DFT results

r2SCAN+rVV10 run on CoLaAs2 (space group P4/nmm, #129), Vac_Co^0 center, 32-atom cell, from the pure elements (remark: doubtful: it includes the strain energy of another functional's geometry) finished: E_f = 0.37 eV